Simulation summary

| Formula | Case | Functional | Remark | Al 2p3/2 binding energy shift relative to the substrate peak [eV] |
|---|---|---|---|---|
| clean α-Al2O3(0001) slab | surface Al atom (bonded to 3 O, and to Cl of the adsorbate; 0.5 Å above the adsorbate-free surface's top heavy atom) beside reacted SnCl4 (split into Cl3Sn (on Al and O) and Cl (on Al)), surface coverage 0.73 nm⁻² | PBEsol ΔSCF on r2SCAN+rVV10 geometries | its lab check passed, but had no case like this; other products may be lower | -0.70 |